First-principles data

rev-vdW-DF2 predicts that the band of the torsion of OH bonded to Si (mixed with the bend of OH bonded to Hf; one mode per cell) at the reacting site after the step Hf-O-H* + SiH3(NiPr2) → Hf-O-SiH3* + HNiPr2 (earlier: HfCl4 binds at O-H and loses Cl as HCl, then H2O replaces the grafted group's Cl with OH, releasing HCl (three times)) on hydroxylated (101) face of α-cristobalite SiO2 with 4.9 OH nm⁻² present as single silanols (1.6 nm² supercell) (remark: such values missed their lab check in r2SCAN+rVV10; the product may have lower forms) has a harmonic wavenumber of 802 cm-1.
PBEsol gives the band of the symmetric N-H stretch of weakly hydrogen-bonded NH2 bonded to Al and Mo (one mode per cell) at the reacting site after the step N-H* + MoO2Cl2 → N-MoO2Cl* + HCl on AlN(10-10) passivated with one NH2 group on every outermost Al and one H atom on every outermost N (0.9 nm² supercell) (remark: the product may have lower forms) a harmonic wavenumber of 3280 cm-1.
r2SCAN gives the complex formed by B on the Si site and a Si-on-N antisite defect (BSi–SiN) in beta-silicon nitride (charge +2, C1 symmetry, local vibrational mode: the highest of 2, mainly a stretch of N-B) a harmonic wavenumber of 1253 cm-1, a harmonic wavenumber (¹⁰B in place of ¹¹B at the defect's B) of 1288 cm-1 and a harmonic wavenumber (¹⁵N in place of ¹⁴N at an N 1.44 Å from the defect's B) of 1241 cm-1.
ωB97X-D3(BJ) gives gaseous GaBr2I (name: dibromoiodogallium) a harmonic wavenumber (mode 1 of 6 in ascending order) of 70 cm-1, a harmonic wavenumber (mode 2 of 6 in ascending order) of 80 cm-1, a harmonic wavenumber (mode 3 of 6 in ascending order) of 108 cm-1, a harmonic wavenumber (mode 4 of 6 in ascending order) of 213 cm-1, a harmonic wavenumber (mode 5 of 6 in ascending order) of 342 cm-1 and a harmonic wavenumber (mode 6 of 6 in ascending order) of 362 cm-1.
r2SCAN+rVV10 gives the band of the O-H stretch of OH bonded to Hf and Zn (one mode per cell) at the reacting site after the step O-H* + ZnEt2 → O-ZnEt* + C2H6 on hydroxylated m-HfO2(-111) with 2.3 terminal and 2.3 bridging OH groups per nm² (1.3 nm² supercell) (remark: such values missed their lab check in r2SCAN+rVV10; the product may have lower forms) a harmonic wavenumber of 3768 cm-1, an anharmonic wavenumber (Morse estimate) of 3582 cm-1 and a harmonic wavenumber with D in place of H of 2741 cm-1.
rev-vdW-DF2 predicts that the band of the N-C stretch of CH3 bonded to N (mixed with the C-C stretch of CH3 bonded to C; skeletal bend at Hf bonded to Ge and three N; the lower in wavenumber of 2 such; 3 modes per cell) at the reacting site after the step Ge-H* + Hf(NEtMe)4 → Ge-Hf(NEtMe)3* + HNEtMe on (2×1)-reconstructed Ge(100) surface with each dimer atom capped by a single H (1.3 nm² supercell) (remark: the product may have lower forms) has a harmonic wavenumber (intensity-weighted mean) of 993 cm-1.
ωB97X-D3(BJ) predicts that gaseous MoCl2I⁺ (triplet, cation of: dichloroiodomolybdenum) has a harmonic wavenumber (mode 1 of 6 in ascending order) of 13 cm-1, a harmonic wavenumber (mode 2 of 6 in ascending order) of 72 cm-1, a harmonic wavenumber (mode 3 of 6 in ascending order) of 108 cm-1, a harmonic wavenumber (mode 4 of 6 in ascending order) of 300 cm-1, a harmonic wavenumber (mode 5 of 6 in ascending order) of 476 cm-1 and a harmonic wavenumber (mode 6 of 6 in ascending order) of 508 cm-1.
rev-vdW-DF2 gives the band of the symmetric Si-Cl stretch of Cl bonded to Si (mixed with the skeletal bend at SiH bonded to C and two Cl; one mode per cell) at the reacting site after the step SiH2Cl2(g) → SiHCl2* + H* (at the two atoms of one dimer (bare Si and bare C)) on clean Si(001)-(2×1) surface (2.4 nm² supercell) (remark: the product may have lower forms) a harmonic wavenumber of 482 cm-1.